DFT results

| crystal | symmetry | theory | remark | total energy minus that of the P-6m2 configuration in which 12% of pairs are unlike [meV per atom] |
|---|---|---|---|---|
| trigonal TiMoN2 | P-3m1, No. 164 | DFT-PBEsol | doubtful: it includes the strain energy of another functional's geometry | -24.94 |